Computed values

We ran DD-r2SCAN on a nearest-neighbor F_O–Ti_Hf pair in baddeleyite-type HfO2 (most stable configuration of each charge state) (remark: not checked against measurements) and found that its acceptor level (0/-1) above Ev is 5.34 eV, its d(ET − EV)/dp, 0/-1 level is 37 meV/GPa and its d(EC − ET)/dp, 0/-1 level is -29 meV/GPa.